Calculated properties

4H-SiC, beryllium incorporated on the silicon sublattice, Si_h site, net magnetic moment 1 μB when the charge is -1 and 0 μB when it is -2 | r²SCAN + one-dimensional multiphonon theory with HSE06 coupling (remark: such values missed their lab check badly, and real capture can be far faster) | direct nonradiative multiphonon electron capture cross section at T = 300 K, initial charge state -1 2.2e-21 cm²